First-principles data

tantalum disilicide (No. 180), Au diffusing by the vacancy mechanism, on the Si sublattice, in a pair with one Si vacancy; DFT-r2SCAN (remark: not checked against measurements; activation energies built on it missed their lab check); migration barrier (within the (001) plane) 0.95 eV; upper bound on the migration barrier (in all three dimensions) 0.97 eV; top of the highest hop in which the guest moves (above the lowest guest-vacancy pair) 0.82 eV